Computed values

Crystal	Space group	System	Method	Remark	Substitution energy E_sub [eV]
indium(III) nitride	-	Mn substitutional on In (MnIn), 1 of 18 replaced	hybrid DFT (HSE06)	doubtful: it includes the strain energy of another functional's geometry	0.80
UCu2As2	No. 164	Au substitutional on Cu (AuCu), 1 of 12 replaced	DFT (PBEsol)	-	0.32